Calculated properties

1. antiferrodistortive SrTiO₃, Tc at the Ti position (Tc_Ti), net spin 1 μB at charge +2 and 2 μB at charge +1: HISS (remark: depends on the cell's size; may include a distortion of the host itself; this method missed its lab check) E(2+/+) - E_VBM 1.56 eV, E_CBM - E(2+/+) 2.50 eV
2. gaseous Hf(OMe)4(OMe2), name: (dimethyl ether)tetramethoxohafnium: binary-encounter-Bethe (BEB) theory on Hartree-Fock orbitals with an ωB97M-V threshold (remark: not checked against measurements) total ionization cross section at an incident electron energy of 10 eV 0.230 Å², total ionization cross section at an incident electron energy of 12 eV 0.997 Å², total ionization cross section at an incident electron energy of 15 eV 3.16 Å², total ionization cross section at an incident electron energy of 20 eV 8.61 Å², total ionization cross section at an incident electron energy of 30 eV 17.7 Å², total ionization cross section at an incident electron energy of 50 eV 26.1 Å²